Formula  System  Method  Total mass-weighted distortion ΔQ (0/-1) [amu^½ Å]  Largest single-atom relaxation between charge states 0 and -1 [Å]
baddeleyite-type hafnium(IV) oxide  native Hf interstitial, net magnetization 0 μB (q = 0), 1 μB (q = -1)  DD-r²SCAN  5.78  0.35
low quartz (silicon(IV) oxide)  B dopant on a Si site, net magnetization 1 μB (q = 0), 0 μB (q = -1)  DD-r²SCAN  4.70  0.66